First-principles data

amorphous HfO2 with 6.7 OH per nm², tris(methylcyclopentadienyl)yttrium adsorbed, 1.19 nm² cell by r2SCAN+rVV10 (remark: crowded by its periodic images; one patch of a glass that a learned potential made) => adsorption-induced change in cell dipole moment, positive with the positive end outward -0.41 e Å, zero-point correction to the adsorption energy, ΔE_ZPE 0.06 eV, entropy of adsorption in the harmonic approximation at 250 °C and 1 bar -226 J/(mol K)